Simulation summary

compound	symmetry	system	functional	remark	calculated E<sub>g</sub> [eV]	measured
B1 MgS	-	-	PBE0	-	4.5	-
O<sub>6</sub>Sc<sub>2</sub>Zn<sub>3</sub>	R3m	-	DFT-PBEsol	-	2.0	-
O<sub>5</sub>SnW	I4mm	at p = 3 GPa	B3LYP	-	3.9	-
MnCoNi2	F-43m	-	LDA (VWN)	-	0.0	-
cubic HfO<sub>3</sub>Sr	-	-	SCAN	-	4.3	band gap 6.1 eV (cubic perovskite)
Al<sub>6</sub>SSe<sub>5</sub>	Cm	-	HSE06@PBE	-	1.9	-
Li<sub>6</sub>S<sub>8</sub>SiW	P-42m	-	DFT-PBEsol	doubtful: the smearing may have much effect on the result	0.0	-
Al<sub>2</sub>BiLaO<sub>6</sub>	R32	ε<sub>biax</sub> = -1.5% in the (0001) plane	DFT-PBE	-	2.7	-
Al<sub>3</sub>O<sub>6</sub>Sc	Pm	-	GW (G0W0@PBE)	-	5.7	-
CdMnO<sub>6</sub>Ti<sub>2</sub>	R-3	R-3 ordering, 100% unlike pairs	PBE+rVV10L+U	-	2.7	-
BiO<sub>6</sub>Pb<sub>2</sub>Ta	Pmm2	-	DFT-HSE06	-	2.3	-
AlN<sub>4</sub>Y<sub>3</sub>	P3m1	-	HSEsol	-	2.6	-
ordered K<sub>0.5</sub>Li<sub>0.5</sub>Ta<sub>0.5</sub>Nb<sub>0.5</sub>O<sub>3</sub>	R3	-	HSE06@PBE	-	4.6	-
GeNiPt	Amm2	-	DFT-PBEsol	-	0.0	-
K<sub>2</sub>NbO<sub>6</sub>Sb	Fm-3m	-	DFT-PBE	-	2.0	-
LaN<sub>4</sub>Sc<sub>3</sub>	Cmmm	-	BLYP	doubtful: so small a gap may close between the k-points	0.1	-
alpha-Ti	P63/mmc	-2.4% biaxial strain in the (10-10) plane	DFT-PBEsol	-	0.0	unstrained Ti (P63/mmc): band gap 0 eV (a metal, no gap)
HfMoN<sub>4</sub>V<sub>2</sub>	P2/m	-	DFT-PBE	-	0.0	-
C<sub>2</sub>HfSi	P6<sub>3</sub>mc	-	HSE06@PBE	-	1.8	-
STeW	P-6m2	-	HSEsol	doubtful: the step to a band edge, which was taken from another method's bands, may not hold here	0.3	-
FHK<sub>2</sub>	P4/mmm	ε<sub>biax</sub> = +2% in the (110) plane	GW (G0W0@PBE)	-	6.8	-
Bi<sub>2</sub>SbTe<sub>3</sub>	P3m1	-	DFT-HSE06	doubtful: the gap is so narrow that the bands may be crossed or inverted	0.1	-
Ag3PS3	R3c	on the lattice of Ag3AsS3	DFT-r2SCAN	-	1.7	-
skutterudite IrSb<sub>3</sub>	-	+1.6% [111] uniaxial strain, lateral dimensions fixed	DFT-PBEsol	doubtful: the gap is so narrow that the bands may be crossed or inverted	0.1	-